Calculated properties

r2SCAN+rVV10 predicts that MnP₂SnS₆ (space group C2) has a net moment of 0.50 μB/atom. LDA gives Pt₂Mo₂SSe₄Te₃ (space group Pm) (remark: doubtful: it includes the strain energy of another functional's geometry) an energy of mixing from Mo4SSe4Te3 and Pt4SSe4Te3 in the Pm structure of 83.26 meV/atom. PBEsol predicts that In₃AlSbAs₃ (space group R3m) has a shear modulus (Hill average) of 24.55 GPa, a Young's modulus (Hill average) of 63.86 GPa, a highest zone-centre vibration of the computed cell of 314.3 cm⁻¹, an energy of mixing from AlIn3As4 and AlIn3Sb4 in the P-43m structure of 18.95 meV/atom, a Poisson's ratio (Hill average) of 0.300 and a Vickers hardness (empirical estimate) of 3.708 GPa. LDA gives AlGaInAs₃ (space group Imm2) a mean electron mass of 0.03 m_e. SevenNet-l3i5 (machine-learned potential) gives Na₄SiGeSO₅ (space group Cm) a shear modulus (Hill average) of 21.50 GPa, a Young's modulus (Hill average) of 55.88 GPa, a highest zone-centre vibration of the computed cell of 1015 cm⁻¹, an energy of mixing from Na4SiGeO6 and Na4SiGeS6 in the Cm structure of 71.56 meV/atom, a Poisson's ratio (Hill average) of 0.299 and a longitudinal speed of sound in a polycrystal of 5.297 km/s. r2SCAN gives a neutral vacant Cl site (site 2 of 4) in FeKCl₄ (space group P2₁/c) (24-atom cell) a net spin moment of the cell of 19 μB and a largest spin moment on one atom of 3.903 μB. PBE gives a 2D form of CrSBr an electron affinity of 5.43 eV. PBE gives MoW (space group Imma) a density of states within about 0.2 eV of the Fermi level of 0.524 states/eV per atom.